* MoPd12Au3 in P4/mmm, No. 123, Li_Au defect (site 2 of 2), 1-in-6 replacement: DFT (r2SCAN) density of states within about 0.4 eV of the Fermi level 0.965 states/eV per atom